Ga2HgTe2 [R-3m, rhombohedral]
functional: r²SCAN+D4
calculated least direct gap: 1.18 eV

BeAlB [F-43m]
functional: HSE06
calculated least direct gap: 2.96 eV
density: 2.58 g/cm³
energy above competing phases: -45 meV/atom